DFT results

According to r2SCAN+SOC, antimony(III) sulfide (Sb₂S₃) [P2₁/c] has an intrinsic S at 900 K of -72 μV/K.
According to DFT (r2SCAN), filled skutterudite BaPt₄Ge₁₂ has a principal EFG component V_zz at the Pt site of 4.07 ×10²¹ V/m² and an asymmetry parameter of the electric field gradient at Pt of 0.00.
At the r2SCAN+SOC level, MnRh₃Pt₁₂ [P4/mmm] shows a MAE density of 0.043 MJ/m³ and a magnetic anisotropy ΔE of 0.065 meV per magnetic atom.
According to DFT (r2SCAN), amorphous Cu₅₉Zr₄₁ (at.%) (remark: a learned potential made the glass; the density missed its lab check) has a Young's modulus of 70.059 GPa, a mean coordination by solid-angle shells of 12.070 and a mean bond length by solid-angle shells of 2.841 Å.
According to DFT (r2SCAN), recoil-free γ-ray resonance absorption by iridium-193 in SrIr₂SiAs [I4mm] has a ΔE_Q(Ir) of 0.92 mm/s, a principal EFG component V_zz at the Ir site of 5.92 ×10²¹ V/m² and an asymmetry parameter of the electric field gradient at Ir of 0.17.
At the r2SCAN+SOC level, BFO (BiFeO₃) [R3m] shows an iron orbital moment m_orb for S ∥ c of 0.019 Bohr magnetons and a μ_orb of Fe (spins ∥ a) of 0.016 Bohr magnetons.
At the SCAN level, rock-salt lithium chloride [Fm3̄m] shows a single-crystal elastic constant C33 of 62.1 GPa, a single-crystal elastic constant C44 of 27.7 GPa and a single-crystal elastic constant C66 of 27.7 GPa. Experiment gives LiCl (Fm-3m) a C44 of 24.95 GPa (B1, single crystal, 298 K, adiabatic).
According to r2SCAN+rVV10, MoS₂(0001) [R3m]/Cu₃NbS₄(110) [P4̄3m] has a work of separation of 0.19 J/m2 and an interface dipole potential step ΔV of -2.18 eV.
At the DFT (r2SCAN) level, recoil-free γ-ray resonance absorption by iridium-193 in Cs₂Cu₃IrF₁₂ [R3̄m] shows a ΔE_Q(Ir) of -7.09 mm/s, a principal EFG component V_zz at the Ir site of -45.9 ×10²¹ V/m² and an asymmetry parameter of the electric field gradient at Ir of 0.05.
At the r2SCAN+rVV10 level, a GeSe/PbBi₂Te₄ heterobilayer (remark: unreliable, as it has next to no gap) shows a potential step due to the interface dipole of -0.002 eV.
At the r2SCAN with HSE06 band edges level, a Si-on-Ge antisite in CaGeSiO₅ [C2/c] (at the chemical potential limit most favorable to the defect) shows a defect formation energy ΔH_D,q (q = +1, E_F = E_V) of -0.65 eV and a defect formation energy ΔH_D,q (q = 0, E_F = E_V) of 0.59 eV.
According to r2SCAN+rVV10, the 197Au Mössbauer spectrum of AuSnTe4 [P2/m] has a ΔE_Q(Au) of 2.34 mm/s, a principal EFG component V_zz at the Au site of 21.2 ×10²¹ V/m² and an asymmetry parameter of the electric field gradient at Au of 0.49.